monoclinic GaIn3O6 (space group Pm), uniaxial strain ε = +3% along [100]; optB88-vdW; conduction-band effective mass: 0.15 m₀
tetragonal NaBiTi2O6 (space group P4mm), (001) plane strained biaxially by +1.5%; r2SCAN (remark: doubtful); conduction-band effective mass: 0.87 m₀
monoclinic InAl2N3 (space group Cc), (001) plane strained biaxially by -2.25%; PBE; conduction-band effective mass: 0.25 m₀
trigonal MgZnSSe (space group P3m1), external pressure of 1.5 GPa; PBEsol+U; conduction-band effective mass: 0.18 m₀
PtTe2, atomically thin sheet, +1.5% uniaxial strain along the shortest lattice vector; PBE (remark: doubtful); conduction-band effective mass: 0.21 m₀
tetragonal RbLiH2 (space group P4/mmm); TPSS; conduction-band effective mass: 0.59 m₀
trigonal LuScO3 (space group P3m1); PBEsol; conduction-band effective mass: 0.99 m₀
trigonal Al2AsSb (space group P3m1); r2SCAN; conduction-band effective mass: 0.13 m₀
monoclinic MoO2Br2 (space group Cc); r2SCAN; conduction-band effective mass: 0.99 m₀
tetragonal Ca2CdSnCl8 (space group P4mm); LDA; conduction-band effective mass: 0.43 m₀
InGaS2, atomically thin sheet, -0.5% uniaxial strain along the shortest lattice vector; PBEsol; conduction-band effective mass: 0.24 m₀
rutile SnO2 (space group P42/mnm); PBEsol+U; conduction-band effective mass: 0.18 m₀ [lab value: electron mass 0.3 m_e (density-of-states)]